First-principles data

DFT (r2SCAN) predicts that Y2FeRu5B2 [P4/mbm, #127] has an unsigned quadrupole coupling constant (QCC) of B of 0.106 MHz and a highest B NQR frequency of 0.054 MHz.

DFT (r2SCAN) gives VGa12Al6 [R-3] an unsigned quadrupole coupling constant (QCC) of Al of 11.0 MHz and a highest Al NQR frequency of 3.12 MHz.

r²SCAN+rVV10 gives C6H5ClN2O [P21/c] an unsigned quadrupole coupling constant (QCC) of Cl of 69.2 MHz and a highest Cl NQR frequency of 34.8 MHz.

DFT (r2SCAN) predicts that CuAl2CrTi2S8 [Cm, #8] has an unsigned quadrupole coupling constant (QCC) of Cr of 4.58 MHz, a highest Cr NQR frequency of 2.30 MHz, a principal component of the electric field gradient at the titanium site of 2.47 ×10²¹ V/m², a η_Q(Ti) of 0.60, an unsigned quadrupole coupling constant (QCC) of Ti of 14.8 MHz and a highest Ti NQR frequency of 3.04 MHz.

DFT (r2SCAN) gives La2Ir4ZnSi3 [P-4m2] an unsigned quadrupole coupling constant (QCC) of Zn of 5.12 MHz and a highest Zn NQR frequency of 1.54 MHz.

DFT (r2SCAN) predicts that Cu6GaGe [P-6m2, #187] has an unsigned quadrupole coupling constant (QCC) of Ge of 5.17 MHz and a highest Ge NQR frequency of 0.861 MHz.

DFT (r2SCAN) gives NaCoNbSe3 [P21/m, #11] an unsigned quadrupole coupling constant (QCC) of Co of 55.5 MHz, a highest Co NQR frequency of 11.1 MHz, a principal component of the electric field gradient at the niobium site of -5.53 ×10²¹ V/m², a η_Q(Nb) of 0.35, an unsigned quadrupole coupling constant (QCC) of Nb of 42.8 MHz and a highest Nb NQR frequency of 7.07 MHz.

DFT (r2SCAN) predicts that BaRu4Si4 [P42/n, #86] has an unsigned quadrupole coupling constant (QCC) of Ru of 26.4 MHz, a highest Ru NQR frequency of 7.11 MHz, a principal component of the electric field gradient at the silicon site of 4.99 ×10²¹ V/m² and a η_Q(Si) of 0.88.

r²SCAN+rVV10 predicts that Rb6Au3BrCl2 [C2/m] has an unsigned quadrupole coupling constant (QCC) of Cl of 0.351 MHz and a highest Cl NQR frequency of 0.178 MHz.

DFT (r2SCAN) gives Sr2Ca2Zn3 [R-3m, #166] an unsigned quadrupole coupling constant (QCC) of Ca of 1.61 MHz and a highest Ca NQR frequency of 0.345 MHz.

DFT (r2SCAN) gives EuBiVO5 [P-1] an unsigned quadrupole coupling constant (QCC) of Bi of 678 MHz, a highest Bi NQR frequency of 112 MHz, a principal component of the electric field gradient at the vanadium site of 2.77 ×10²¹ V/m², a η_Q(V) of 1, an unsigned quadrupole coupling constant (QCC) of V of 3.48 MHz and a highest V NQR frequency of 0.665 MHz.

r²SCAN+rVV10 gives Rb2CuPS4 [Fddd] an unsigned quadrupole coupling constant (QCC) of Cu of 3.26 MHz, a highest Cu NQR frequency of 1.84 MHz, a principal component of the electric field gradient at the phosphorus site of 0.53 ×10²¹ V/m², a η_Q(P) of 0.07, a principal component of the electric field gradient at the sulfur site of 17.8 ×10²¹ V/m² and a η_Q(S) of 0.28.

DFT (r2SCAN) gives ordered ZnGa0.5Al2.5 [Cmcm, #63] an unsigned quadrupole coupling constant (QCC) of Ga of 9.63 MHz and a highest Ga NQR frequency of 4.83 MHz.

DFT (r2SCAN) gives Ti2TaP2 [P4/mbm, #127] an unsigned quadrupole coupling constant (QCC) of Ta of 521 MHz, a highest Ta NQR frequency of 112 MHz, a principal component of the electric field gradient at the phosphorus site of 3.55 ×10²¹ V/m² and a η_Q(P) of 0.31.

DFT (r2SCAN) predicts that BaCu3Ga2 [Cmcm, #63] has an unsigned quadrupole coupling constant (QCC) of Ga of 14.6 MHz and a highest Ga NQR frequency of 8.22 MHz.

DFT (r2SCAN) predicts that V2Co2Au [P4/mbm] has an unsigned quadrupole coupling constant (QCC) of Co of 27.2 MHz and a highest Co NQR frequency of 5.82 MHz.

r²SCAN+rVV10 predicts that C2H8BiGeNS4 [P21, #4] has an unsigned quadrupole coupling constant (QCC) of Bi of 101 MHz, a highest Bi NQR frequency of 15.6 MHz, a principal component of the electric field gradient at the germanium site of 3.63 ×10²¹ V/m², a η_Q(Ge) of 0.93, an unsigned quadrupole coupling constant (QCC) of Ge of 17.2 MHz and a highest Ge NQR frequency of 2.66 MHz.

DFT (r2SCAN) gives La2MgPd3Zn4 [P-4m2, #115] an unsigned quadrupole coupling constant (QCC) of Mg of 1.54 MHz and a highest Mg NQR frequency of 0.463 MHz.

DFT (r2SCAN) gives LaNi2GeP [I4mm, #107] an unsigned quadrupole coupling constant (QCC) of Ni of 4.47 MHz, a highest Ni NQR frequency of 2.53 MHz, a principal component of the electric field gradient at the germanium site of 11.5 ×10²¹ V/m², a η_Q(Ge) of 0.00, an unsigned quadrupole coupling constant (QCC) of Ge of 54.6 MHz and a highest Ge NQR frequency of 9.09 MHz.

DFT (r2SCAN) gives Y2MgHfO6 [R3] an unsigned quadrupole coupling constant (QCC) of Hf of 660 MHz and a highest Hf NQR frequency of 141 MHz.

DFT (r2SCAN) gives ScZrZn4 [Immm, #71] an unsigned quadrupole coupling constant (QCC) of Zr of 24.3 MHz, a highest Zr NQR frequency of 7.22 MHz, a principal component of the electric field gradient at the zinc site of 6.49 ×10²¹ V/m², a η_Q(Zn) of 0.00, an unsigned quadrupole coupling constant (QCC) of Zn of 19.2 MHz and a highest Zn NQR frequency of 5.75 MHz.

DFT (r2SCAN) predicts that MnRuAl12 [Amm2] has an unsigned quadrupole coupling constant (QCC) of Ru of 23.8 MHz and a highest Ru NQR frequency of 7.13 MHz.

r²SCAN+rVV10 gives GdBiO2Br2 [P4mm] an unsigned quadrupole coupling constant (QCC) of Bi of 120 MHz, a highest Bi NQR frequency of 19.9 MHz, a principal component of the electric field gradient at the oxygen site of -3.90 ×10²¹ V/m², a η_Q(O) of 0.90, an unsigned quadrupole coupling constant (QCC) of O of 2.42 MHz and a highest O NQR frequency of 0.650 MHz.

r²SCAN+rVV10 predicts that SrGa2Sb2 [R-3m, #166] has an unsigned quadrupole coupling constant (QCC) of Ga of 23.3 MHz, a highest Ga NQR frequency of 11.6 MHz, a principal component of the electric field gradient at the antimony site of -13.7 ×10²¹ V/m², a η_Q(Sb) of 0.00, an unsigned quadrupole coupling constant (QCC) of Sb of 179 MHz and a highest Sb NQR frequency of 53.8 MHz.